First-principles data

Calculations on Rb4Cs2OTe2 (C2/m) with AK13 yield an electron effective mass of 0.90 electron masses.
With r²SCAN+D3(BJ)-ATM, we obtain for La2SeSO6Cl2 (Pm) a mean electronic relative permittivity of 2.839 and a long-wavelength refractive index (mean over directions) of 1.685.
With DFT-r2SCAN, we obtain for SnGa2Al2Sb2Te (C2) a mean distance from Ga to its 4 nearest neighbours of 2.683 Å and a mean distance from Al to its 4 nearest neighbours of 2.683 Å.
With DFT-r2SCAN, we obtain for AlY2Si2 (Immm) ((001) biaxial strain, ε = -0.5%) a longest distance from Si to its first shell of neighbours of 2.611 Å and a strain normal to the (001) plane of 0.289 %.